Ca2IrRhZn4 (Amm2) by r2SCAN (remark: doubtful: the cell and its end members may not have kept one structure) → energy of mixing from CaRhZn2 and CaIrZn2 in the Cmcm structure -1.188 meV/atom